Computed values

crystal & case & functional & remark & electron affinity χ [eV] \\
\hline
SSeW & 2D slab & revPBE & doubtful & 3.33 \\